{"compound": "wurtzite GaN", "space_group": "P6₃mc", "system": "As substituting for N complexed with Mn substituting for Ga (As_N–Mn_Ga), charge -1, spin 5/2, about C3v symmetry, nucleus: Ga with 4 N at 1.90 to 1.96 Å, 3.23 Å from the atom with the most spin, mean of 6 alike", "method": "r²SCAN on HSE06 geometries", "⁶⁹Ga nuclear quadrupole coupling eQV_zz/h [MHz]": -15.0, "N↑ − N↓ in the atom's Voronoi cell [electrons]": 0.011}
{"compound": "model 2 of the a-HfO₂/a-SiO₂ interface with a nearby O vacancy and added H", "system": "depth in a-HfO₂ = 1.0 Å, relative to interface 1", "method": "HISS", "remark": "one site in one model; a lower structure may be missing; the passivant doesn't stay bonded at the defect; a nearby site is lower; a lower state of another sort isn't counted; its depth differs with its charge; not checked against measurements", "detachment energy of hydrogen as a free atom when the Fermi level lies at the valence band edge of amorphous HfO₂ [eV]": 6.22, "binding energy of H relative to a free H atom (positive if bound), Fermi level at midgap of amorphous HfO₂ [eV]": 3.04}
{"compound": "H₃O⁺-promoted hydrolysis of the Si–N bond of the Si3N4 model cluster Si(NH₂)₂(OH)-NHSiH₃ in water", "system": "extra explicit waters: 4, etchant: 1 M, mechanism: associative", "method": "LC-ωPBE-D3(BJ)/SMD//B3LYP-D4", "remark": "this method missed its lab check; in ωB97M-V/SMD it lies below a neighboring minimum, so is no barrier from that side", "G(TS2) − G(separated reactants) for H transfer at 25 °C [kJ/mol]": -20.5, "ΔG‡ of TS3 (step with 2 H transfers) with respect to the separated reactants at 25 °C [kJ/mol]": -16.0}
{"compound": "Zn₂SnO₄ (P₄₁₂₂) with 25% Hf substitution for Sn (3.1×10²¹ cm⁻³)", "system": "neutral dopants arranged periodically, fixed undoped r2SCAN cell, without spin-orbit interaction", "method": "LAK on r²SCAN geometries", "remark": "not checked against measurements", "number of free carriers each dopant contributes to the host bands": 0.00}
{"compound": "cluster of 3 zinc atoms on an octahedrally coordinated (1T) SnS₂ monolayer", "system": "not reacted with the substrate", "method": "rev-vdW-DF2", "remark": "the same calculation in r2SCAN+rVV10 missed its lab check; the flat form isn't level", "total energy difference, heaped or upright configuration minus flat-lying configuration [eV]": 0.00}
{"compound": "CHOH/Ir(111) (methylcyclopentadienyl precoverage 1.9 nm⁻²)", "system": "supercell area of 1.61 nm²", "method": "optB88-vdW//rev-vdW-DF2", "remark": "the same calculation in rev-vdW-DF2 missed its lab check on clean surfaces", "formation energy taking CH₄(g), H₂O(g) and H₂(g) as reference states [eV]": 1.04}
{"compound": "Te_Se + V_Se (same atomic plane) in a free-standing 2H-WSe₂ ML", "method": "rev-vdW-DF2", "remark": "not checked against measurements", "neutral formation energy referenced to solid Te and solid Se [eV]": 3.47}
{"compound": "amorphous Ga-Zn-O with Ga:Zn = 5:1", "system": "O atom (bonded to 2 Ga and 1 Zn; 3.91 Å from the defect) at interstitial H (charge -1; as H on metal; nearest metals Zn at 1.7 Å, Ga at 1.7 Å, Zn at 2.8 Å, Ga at 3.1 Å and Ga at 3.1 Å)", "method": "r2SCAN", "remark": "not checked against measurements; a learned potential made the glass; usually not the lowest form at this charge; without the cell's charged background, about 0.2 eV higher per unit of positive charge; with the core hole its sign may differ", "initial-state O 1s core-level shift (CLS) from the mean O binding energy in the defect-free film [eV]": -0.04, "initial-state O 1s core-level binding energy shift relative to the same atom in the defect-free structure [eV]": 0.01}
{"compound": "SiH₃N(CH₃)₂/CoSi(100) adsorption system (Co/Si-terminated, 3.4 N(CH₃)₂/nm² preadsorbed)", "system": "supercell area of 1.17 nm²", "method": "r²SCAN+rVV10//rev-vdW-DF2", "remark": "the same calculation in rev-vdW-DF2 missed its lab check on clean surfaces; the layer rearranges into a higher form than its reference, and a lower one may exist; it may split as it lands; an adsorbed state may be short-lived; the slab's lower magnetic state isn't used", "coverage-induced change in adsorption energy from the clean surface (positive if weaker) [eV]": 0.85}
{"compound": "adsorbate-free RuO₂(110)", "system": "ordered monolayer of the amine C8H19N (R-NH2 → RNH2*, R = octyl), packing density 2.55 molecules/nm², 1 per supercell", "method": "BEEF-vdW on rev-vdW-DF2 geometries", "remark": "this kind of calculation missed its lab check; r2SCAN+rVV10's magnetism here may be an artefact; such changes were mostly too negative; without spin, though the layer may be magnetic", "change in work function after coating (Δφ) [eV]": -1.74}
{"compound": "(101̄0) surface of LaCl₃", "system": "reaction La(OCH3)2* + Cl* + CH3OH(g) → La(OCH3)3* + HCl(g) at a top La atom (originally bonded to 8 Cl), 1.96 nm² supercell", "method": "ωB97M-V//r²SCAN+rVV10", "remark": "not checked against measurements; a state may be metastable", "reaction energy of ligand uptake [eV]": 0.71}
{"compound": "amorphous Ga-Zn-O with Ga:Zn = 1:1", "system": "O atom (bonded to 1 Ga and 3 Zn at 1.84 to 2.17 Å), melt-quench model no. 5, without defects", "method": "r²SCAN with semicore states", "remark": "such values missed their lab check; a learned potential made the glass", "electric quadrupole coupling constant C_Q of the O-17 nucleus [MHz]": 3.22}